First-principles data

Calculations on monoclinic GaPdY$_{2}$ (space group P2$_{1}$/m) with DFT-r2SCAN yield an elastic tensor component C$_{11}$ of 118 GPa, an elastic tensor component C$_{12}$ of 64.5 GPa, an elastic tensor component C$_{13}$ of 57.4 GPa, an elastic tensor component C$_{22}$ of 110 GPa, an elastic tensor component C$_{23}$ of 74.4 GPa and an elastic tensor component C$_{33}$ of 75.9 GPa.
Calculations on monoclinic Ta$_{4}$Ti$_{4}$Ba$_{3}$O$_{21}$ (space group C2/c) with DFT-r2SCAN yield an elastic tensor component C$_{44}$ of 78.5 GPa, an elastic tensor component C$_{55}$ of 78.2 GPa, an elastic tensor component C$_{66}$ of 95.0 GPa, an elastic tensor component C$_{15}$ of 2.6 GPa, an elastic tensor component C$_{25}$ of 2.2 GPa and an elastic tensor component C$_{35}$ of 3.7 GPa.
Calculations on orthorhombic InCuY$_{2}$Se$_{4}$ (space group Cmcm) with r2SCAN+rVV10 yield an elastic tensor component C$_{11}$ of 102 GPa, an elastic tensor component C$_{12}$ of 36.5 GPa, an elastic tensor component C$_{13}$ of 27.0 GPa, an elastic tensor component C$_{22}$ of 75.8 GPa, an elastic tensor component C$_{23}$ of 39.2 GPa and an elastic tensor component C$_{33}$ of 90.7 GPa.
With DFT-r2SCAN, we obtain for Nd4PdO7 (space group P-1) an elastic tensor component C$_{24}$ of -0.7 GPa, an elastic tensor component C$_{25}$ of -7.3 GPa, an elastic tensor component C$_{26}$ of 9.6 GPa, an elastic tensor component C$_{34}$ of 28.8 GPa, an elastic tensor component C$_{35}$ of -3.1 GPa and an elastic tensor component C$_{36}$ of -0.7 GPa.
With DFT-r2SCAN, we obtain for TiRu3Al2 (space group P4/mmm) an elastic tensor component C$_{11}$ of 384 GPa, an elastic tensor component C$_{12}$ of 141 GPa, an elastic tensor component C$_{13}$ of 146 GPa, an elastic tensor component C$_{33}$ of 380 GPa, an elastic tensor component C$_{44}$ of 99.9 GPa and an elastic tensor component C$_{66}$ of 126 GPa.
Calculations on orthorhombic IrTiP (space group Pnma) with DFT-r2SCAN yield an elastic tensor component C$_{11}$ of 339 GPa, an elastic tensor component C$_{12}$ of 189 GPa, an elastic tensor component C$_{13}$ of 175 GPa, an elastic tensor component C$_{22}$ of 362 GPa, an elastic tensor component C$_{23}$ of 170 GPa and an elastic tensor component C$_{33}$ of 441 GPa.
With DFT-r2SCAN, we obtain for trigonal Ga$_{2}$Co$_{2}$Ge (space group P$\bar{3}$m1) an elastic tensor component C$_{11}$ of 271 GPa, an elastic tensor component C$_{12}$ of 123 GPa, an elastic tensor component C$_{13}$ of 93.5 GPa, an elastic tensor component C$_{33}$ of 311 GPa, an elastic tensor component C$_{44}$ of 79.1 GPa and an elastic tensor component C$_{14}$ of -7.1 GPa.
Calculations on CdIn2GeAs4 (space group I-42m) with r2SCAN+rVV10 yield an elastic tensor component C$_{11}$ of 89.4 GPa, an elastic tensor component C$_{12}$ of 48.0 GPa, an elastic tensor component C$_{13}$ of 49.7 GPa, an elastic tensor component C$_{33}$ of 83.6 GPa, an elastic tensor component C$_{44}$ of 40.5 GPa and an elastic tensor component C$_{66}$ of 38.6 GPa.
With DFT-r2SCAN, we obtain for orthorhombic GaSc$_{6}$Si$_{2}$ (space group Immm) an elastic tensor component C$_{11}$ of 135 GPa, an elastic tensor component C$_{12}$ of 50.7 GPa, an elastic tensor component C$_{13}$ of 53.6 GPa, an elastic tensor component C$_{22}$ of 144 GPa, an elastic tensor component C$_{23}$ of 51.3 GPa and an elastic tensor component C$_{33}$ of 141 GPa.
Calculations on beta-LaS$_{2}$ with DFT-r2SCAN yield an elastic tensor component C$_{44}$ of 33.9 GPa, an elastic tensor component C$_{55}$ of 48.2 GPa and an elastic tensor component C$_{66}$ of 35.1 GPa.
Calculations on hexagonal C$_{9}$H$_{9}$BN$_{6}$O$_{3}$ (space group P6$_{3}$/m) with r2SCAN+rVV10 yield an elastic tensor component C$_{11}$ of 45.9 GPa, an elastic tensor component C$_{12}$ of 23.6 GPa, an elastic tensor component C$_{13}$ of 0.6 GPa, an elastic tensor component C$_{33}$ of 26.1 GPa and an elastic tensor component C$_{44}$ of 0.6 GPa.
With DFT-r2SCAN, we obtain for Sr3Ni4Ga4 (space group I-43m) an elastic tensor component C$_{11}$ of 131 GPa, an elastic tensor component C$_{12}$ of 47.3 GPa and an elastic tensor component C$_{44}$ of 38.1 GPa.
With DFT-r2SCAN, we obtain for YZrMo4 (space group F-43m) an elastic tensor component C$_{11}$ of 228 GPa, an elastic tensor component C$_{12}$ of 142 GPa and an elastic tensor component C$_{44}$ of 54.3 GPa.
With DFT-r2SCAN, we obtain for CoSi (space group P21/c) an elastic tensor component C$_{46}$ of 7.8 GPa.
Calculations on V4CrRh (space group Cmmm) with DFT-r2SCAN yield an elastic tensor component C$_{11}$ of 285 GPa, an elastic tensor component C$_{12}$ of 75.4 GPa, an elastic tensor component C$_{13}$ of 144 GPa, an elastic tensor component C$_{22}$ of 312 GPa, an elastic tensor component C$_{23}$ of 83.3 GPa and an elastic tensor component C$_{33}$ of 291 GPa.
With r2SCAN+rVV10, we obtain for rhombohedral AgSr$_{2}$P (space group R$\bar{3}$m) an elastic tensor component C$_{11}$ of 61.5 GPa, an elastic tensor component C$_{12}$ of 18.0 GPa, an elastic tensor component C$_{13}$ of 20.6 GPa, an elastic tensor component C$_{33}$ of 34.8 GPa, an elastic tensor component C$_{44}$ of 20.5 GPa and an elastic tensor component C$_{14}$ of 7.8 GPa.
With DFT-r2SCAN, we obtain for tetragonal TaLuO$_{4}$ (space group I4$_{1}$/a) (remark: elastically unstable) an elastic tensor component C$_{16}$ of 72.0 GPa.
Calculations on orthorhombic HNO$_{3}$XeF$_{2}$ (space group Pnma) with r2SCAN+rVV10 yield an elastic tensor component C$_{44}$ of 1.4 GPa, an elastic tensor component C$_{55}$ of 13.4 GPa and an elastic tensor component C$_{66}$ of 9.4 GPa.
Calculations on monoclinic Y$_{5}$LaSe$_{6}$ (space group C2/m) with DFT-r2SCAN yield an elastic tensor component C$_{44}$ of 64.7 GPa, an elastic tensor component C$_{55}$ of 63.5 GPa, an elastic tensor component C$_{66}$ of 40.3 GPa, an elastic tensor component C$_{15}$ of -33.8 GPa, an elastic tensor component C$_{25}$ of 33.6 GPa and an elastic tensor component C$_{35}$ of -0.1 GPa.
With DFT-r2SCAN, we obtain for monoclinic Ca$_{5}$C$_{2}$Se (space group Cm) an elastic tensor component C$_{11}$ of 49.4 GPa, an elastic tensor component C$_{12}$ of 17.6 GPa, an elastic tensor component C$_{13}$ of 16.4 GPa, an elastic tensor component C$_{22}$ of 58.5 GPa, an elastic tensor component C$_{23}$ of 8.8 GPa and an elastic tensor component C$_{33}$ of 58.1 GPa.
Calculations on orthorhombic ZnAgCa$_{2}$ (space group Amm2) with DFT-r2SCAN yield an elastic tensor component C$_{44}$ of 15.5 GPa, an elastic tensor component C$_{55}$ of 18.2 GPa and an elastic tensor component C$_{66}$ of 23.4 GPa.
Calculations on hexagonal Ti$_{3}$N (space group P6$_{3}$22) with DFT-r2SCAN yield an elastic tensor component C$_{11}$ of 266 GPa, an elastic tensor component C$_{12}$ of 137 GPa, an elastic tensor component C$_{13}$ of 95.8 GPa, an elastic tensor component C$_{33}$ of 331 GPa and an elastic tensor component C$_{44}$ of 74.2 GPa.
With r2SCAN+rVV10, we obtain for C22H34Cu2I2O4S4 (space group C2/m) an elastic tensor component C$_{46}$ of 1.0 GPa.
With r2SCAN+rVV10, we obtain for BiCuSnTe3 (space group P21/m) an elastic tensor component C$_{46}$ of 3.3 GPa.
Calculations on monoclinic Pt$_{2}$CaSb$_{2}$ (space group P2$_{1}$/m) with DFT-r2SCAN yield an elastic tensor component C$_{44}$ of 22.8 GPa, an elastic tensor component C$_{55}$ of 15.2 GPa, an elastic tensor component C$_{66}$ of 17.9 GPa, an elastic tensor component C$_{15}$ of 14.0 GPa, an elastic tensor component C$_{25}$ of 1.6 GPa and an elastic tensor component C$_{35}$ of -0.4 GPa.
With r2SCAN+rVV10, we obtain for trigonal ZnCdTeSe (space group P3m1) an elastic tensor component C$_{11}$ of 70.2 GPa, an elastic tensor component C$_{12}$ of 37.9 GPa, an elastic tensor component C$_{13}$ of 34.1 GPa, an elastic tensor component C$_{33}$ of 100 GPa, an elastic tensor component C$_{44}$ of 15.1 GPa and an elastic tensor component C$_{14}$ of -0.8 GPa.
Calculations on monoclinic Ca$_{5}$As$_{8}$ (space group C2/m) with r2SCAN+rVV10 yield an elastic tensor component C$_{11}$ of 96.3 GPa, an elastic tensor component C$_{12}$ of 25.3 GPa, an elastic tensor component C$_{13}$ of 29.7 GPa, an elastic tensor component C$_{22}$ of 99.5 GPa, an elastic tensor component C$_{23}$ of 28.6 GPa and an elastic tensor component C$_{33}$ of 90.8 GPa.
With DFT-r2SCAN, we obtain for monoclinic Sm$_{2}$SCl$_{4}$ (space group C2/c) an elastic tensor component C$_{44}$ of 38.8 GPa, an elastic tensor component C$_{55}$ of 27.9 GPa, an elastic tensor component C$_{66}$ of 18.2 GPa, an elastic tensor component C$_{15}$ of 1.4 GPa, an elastic tensor component C$_{25}$ of 0.6 GPa and an elastic tensor component C$_{35}$ of -5.6 GPa.
Calculations on Ru3AuAl4 (space group Pmmm) with DFT-r2SCAN yield an elastic tensor component C$_{44}$ of 131 GPa, an elastic tensor component C$_{55}$ of 114 GPa and an elastic tensor component C$_{66}$ of 123 GPa.
With r2SCAN+U, we obtain for monoclinic WO$_{2}$F (space group Pc) an elastic tensor component C$_{44}$ of 44.4 GPa, an elastic tensor component C$_{55}$ of 42.9 GPa, an elastic tensor component C$_{66}$ of 164 GPa, an elastic tensor component C$_{15}$ of 0.8 GPa, an elastic tensor component C$_{25}$ of 0.6 GPa and an elastic tensor component C$_{35}$ of 6.9 GPa.
With DFT-r2SCAN, we obtain for trigonal Ga$_{2}$Au$_{2}$MgSc (space group P$\bar{3}$m1) an elastic tensor component C$_{11}$ of 207 GPa, an elastic tensor component C$_{12}$ of 94.9 GPa, an elastic tensor component C$_{13}$ of 42.6 GPa, an elastic tensor component C$_{33}$ of 113 GPa, an elastic tensor component C$_{44}$ of 22.6 GPa and an elastic tensor component C$_{14}$ of -4.0 GPa.
With DFT-r2SCAN, we obtain for orthorhombic Al$_{2}$ZrSc (space group Pmmm) an elastic tensor component C$_{11}$ of 149 GPa, an elastic tensor component C$_{12}$ of 71.3 GPa, an elastic tensor component C$_{13}$ of 59.7 GPa, an elastic tensor component C$_{22}$ of 126 GPa, an elastic tensor component C$_{23}$ of 78.6 GPa and an elastic tensor component C$_{33}$ of 142 GPa.